Simulation summary

Mg2SnSe4 (space group #62); r2SCAN+rVV10; shear modulus 24 GPa; Young's modulus 61 GPa
BaMgPt2O6 (space group Pnma); DFT-r2SCAN; density 8.42 g/cm³; energy above competing phases 103 meV/atom; cohesive energy 4.80 eV/atom